Computed values

Calculations on a neutral Na vacancy in NaC2O2 (P21/c) (40-atom cell) with DFT-PBEsol (remark: doubtful) yield a net spin magnetic moment per cell of 0.486 μ_B and a largest local spin magnetic moment μ_spin of 0.044 μ_B.